Simulation summary

ωB97M-V//ωB97X-D3(BJ) gives the formation of the AsH3⁺/MoO2Cl2⁻ ion pair in electron collisions with free MoO2Cl2(AsH3) molecules (remark: not checked against measurements) a thermochemical reaction threshold ΔE(0 K) of 6.96 eV.
CCSD(T)//ωB97X-D3(BJ) predicts that the gas-phase dissociative ionization e⁻ + BCl2(SMe) → BCl2 + SMe⁺ + 2 e⁻ (remark: not checked against measurements) has a thermochemical reaction threshold ΔE(0 K) of 13.65 eV.